| Compound | System | Theory | Remark | Infrared intensity (per cell, field normal to the surface) [km/mol] |
|---|---|---|---|---|
| (101) surface of α-cristobalite SiO2 with 4.9 Q³ silanols/nm² | band of the wag of CH2 bonded to C and Si (one mode per cell) at the reacting site after the step O-H* + Si(nPr)Cl3 → O-Si(nPr)Cl2* + HCl, A_cell = 1.6 nm² | r²SCAN+rVV10 | not checked against measurements; the product may have lower forms | 3.7 |
| otherwise H-passivated Si(001)-(2×1) surface | band of the rock of SiH2 bonded to two Si (one mode per cell) at the reacting site before the step Cl* + H* → HCl(g) (with both atoms from the first of two neighbouring top atoms that aren't dimerised (SiH-Cl and SiH-H); each site atom also has an outer H), A_cell = 2.4 nm² | rev-vdW-DF2 | not checked against measurements; less sure, as it couples to atoms that were held | 0.0 |
| β-Si3N4(0001) surface terminated with 6.0 NH2 and 6.0 NH per nm² | band of the Mo-N stretch of N bonded to Mo and Si (mixed with the twist of NH2 bonded to two Si; Si-N stretch of N bonded to Mo and Si; one mode per cell) at the reacting site before the step N-MoF5* + NH3 → N-MoF4(NH2)* + HF (earlier: MoF6 binds at N-H and loses F as HF; one surface proton had also moved), A_cell = 1.5 nm² | GGA-PBEsol | not checked against measurements | 210 |